Computed values

Task: estimate the HSE06 ΔSCF result for an O atom (bonded to 1 Zn at 1.98 Å and 3 Hf at 2.06 to 2.55 Å; 2.1 Å from the defect's centre; 1.8 Å into the amorphous HfO2 from the interface) at an O vacancy (charge 0; 0.1 Å into the amorphous HfO2 from the interface) in a stack of a-HfO$_2$-coated a-In$_3$GaZn$_2$O$_8$ (remark: atoms' shifts narrowly missed their lab check; one small model of the interface).
Answer: E$_B$(O 1s, with defect) − E$_B$(O 1s, same atom without defect) 0.06 eV

Task: estimate the HSE06 ΔSCF on r²SCAN geometries result for an O atom (of a hydroxyl; neighbours In at 2.22 Å (which has 6 O), In at 2.29 Å (5 O), In at 2.40 Å (6 O); H at 0.972 Å; 0.97 Å from the defect) at interstitial H (charge -1; as a hydroxyl; nearest metals Zn at 2.6 Å, In at 2.6 Å, In at 2.7 Å, In at 2.8 Å and In at 2.8 Å) in amorphous In-Zn oxide (In:Zn = 5:1) (remark: a learned potential made the glass; it may ionize in a larger cell; metals trap two of the electrons, and in HSE06 such forms are almost never as stable as charge +1; includes a lasting rearrangement of the glass; without the cell's charged background, about 0.2 eV higher per unit of positive charge).
Answer: O 1s BE shift vs. mean O BE of the defect-free film 1.27 eV